Within ωB97X-D3(BJ), the oxidative addition reaction Rh(acac)(g) + HCl(g) → RhH(acac)Cl(g) (acac: acetylacetonate) is found to have a Hirshfeld charge on Rh in the product of 0.46 e.
Rh(Me-amd)(CO) + H2O → RhH(Me-amd)(OH)(CO) (oxidative addition, gas phase) (Me-amd: N,N'-dimethylacetamidinate) was studied in ωB97X-D3(BJ), where its Hirshfeld charge on Rh in the product equals 0.43 e.